dissociation of adsorbed SiCl3 into adsorbed SiCl2 and adsorbed Cl on the Ru/Si-terminated (110) surface of CsCl-type RuSi | rev-vdW-DF2 (remark: the saddle is mainly another motion than the bond's breaking) | Si-Cl distance in the transition state (breaking bond): 4.38 Å | magnitude of the transition state's imaginary frequency (rigid slab): 24 cm-1 | net Bader charge on the adsorbate in the transition state: -0.25 e | zero-point correction to the forward barrier: -0.02 eV
the reaction SiCl4* → SiCl3* + Cl* on Rh(111) | rev-vdW-DF2 (remark: the saddle is mainly another motion than the bond's breaking) | Si-Cl distance in the transition state (breaking bond): 2.09 Å | magnitude of the transition state's imaginary frequency (rigid slab): 105 cm-1 | net Bader charge on the adsorbate in the transition state: -0.03 e | zero-point correction to the forward barrier: -0.02 eV